compound & case & method & remark & result \\
\hline
MoS₂ (monolayer) & one impact of a neutral 35 eV Ar atom, normal incidence, aimed 0.1 Å from the center of the widest gap in the top layer, impact parameters 1.73 and 1.87 Å to two top-layer S atoms, slab temperature 0 K, depth measured from the topmost host atom (negative above it) & r2SCAN molecular dynamics & one trajectory, not a mean & distance from the projectile to the nearest atom at 1 fs 3.70 Å; distance from the projectile to the nearest atom at 6 fs 3.14 Å; distance from the projectile to the nearest atom at 11 fs 2.63 Å; distance from the projectile to the nearest atom at 16.2 fs 2.21 Å; distance from the projectile to the nearest atom at 21.9 fs 1.96 Å; distance from the projectile to the nearest atom at 28.8 fs 2.02 Å \\
bare amorphous HfO2 & etch step *HfBr2 + HBr(g) → *HfBr2-Br + H (on 1 O) (HBr splitting its H-Br bond; once the site has reacted with 2 HBr), 1.19 nm² cell & RPBE//r2SCAN+rVV10 & not checked against measurements; a barrierless path may exist; a higher saddle may lie on the way; one patch of a glass that a learned potential made; other bonds change too; the product isn't quite the equation's & energy barrier for the back reaction 1.19 eV \\